DFT results

Within r2SCAN meta-GGA, ordered Ta₀.₅Nb₀.₅N (Pmmn) is found to have a formation energy of -1.10 eV/atom.